{"compound": "Re2S3Te", "space_group": "Imm2", "method": "PBE+D3(BJ)", "formation enthalpy [eV/atom]": -0.30}
{"compound": "Pb3VO4F3", "space_group": "R3", "method": "PBE+U", "formation enthalpy [eV/atom]": -2.28}